DFT results

When orthorhombic CsCuPuSe3 (Cmcm) is calculated with r²SCAN+rVV10 shifted to the HSE06 gap, the calculated onset energy in excess of the band gap E_g is 0.32 eV, the lowest photon energy with direct absorption coefficient α_dir ≥ 10 μm⁻¹ is 1.51 eV, the direct-transition absorption coefficient α(589 nm) is 28 per μm and the η_max of an ideal 0.5 μm thick solar cell (direct transitions only) is 22.7 %. We ran r²SCAN on monoclinic LaNiGa (C2/m) and found that its ε′(633 nm) is 1.2 and its Im(ε) at 633 nm is 19. When orthorhombic Ca8Rh2Au3 (Cmmm) is calculated with r²SCAN, the resistivity × MFP, worst axis is 42.6 ×10⁻¹⁶ Ω m². When C15H18Cl2O (C2) is calculated with r²SCAN+rVV10, the energy separation between the two highest valence bands is 0.00 eV.